DFT results

Ta2Nb2W7Mo in P3m1, Hf substituting for Nb (14-fold site), 1 in 6 by GAM => substitution energy 0.7 eV
Zr2Zn3Al3 in Pmmm, Hf substituting for Zr, 1 in 8 by DFT-PBEsol => substitution energy 0.4 eV